{"formula": "Sn3CGe2", "sg": "F222, no. 22", "xc": "PET-OMAD-S (machine-learned potential)", "volume [Å³ per atom]": 23.8}
{"formula": "epsilon-indium monoselenide", "case": "ultrathin sheet, 2-layer", "xc": "PBE+D3(BJ)", "cleavage energy [J/m²]": 0.31}
{"formula": "lithium metatitanate", "sg": "Immm, no. 71", "case": "neutral vacant Ti site (Vac(Ti)), 30-site supercell, all Δμ = 0 relative to the elemental phases", "xc": "GGA-PBE", "remark": "doubtful: it includes the strain energy of another functional's geometry", "defect formation energy [eV]": 14.18}
{"formula": "Li-Mg-Pt-Sn compound LiMgPtSn", "sg": "F-43m, no. 216", "case": "neutral Mg-on-Sn antisite defect (Mg(Sn)), 32-site supercell, all Δμ = 0 relative to the elemental phases", "xc": "GGA-PBEsol", "defect formation energy [eV]": 0.24}
{"formula": "SnGeO4", "sg": "Pmn21", "case": "neutral Ge vacancy, 24-atom cell", "xc": "GGA-PBEsol", "mean outward shift of the defect site's first shell of neighbours [Å]": 0.129, "largest shift of a host atom [Å]": 0.310}
{"formula": "WSiC2", "sg": "P3m1, no. 156", "case": "B atom occupying a Si lattice site (B(Si)) (site 1 of 3), 16.7% B-doped", "xc": "rev-vdW-DF2", "density of states within about 0.4 eV of the Fermi level [states/eV per atom]": 0.335}
{"formula": "zirconium titanium nitride Zr3TiN4", "sg": "P4/mmm, no. 123", "case": "Hf atom occupying a Zr lattice site (Hf(Zr)) (site 1 of 2), biaxial ε∥ = +0.75% on (001), doping level 1/12", "xc": "GGA-PBE", "remark": "doubtful", "substitution energy [eV]": 0.10}
{"formula": "hcp cadmium metal", "case": "(0001) surface plane, d_slab = 10.6 Å", "xc": "GGA-PBE", "work function [eV]": 3.82, "experimental value": "Cd (P63/mmc): work function 4.12 eV"}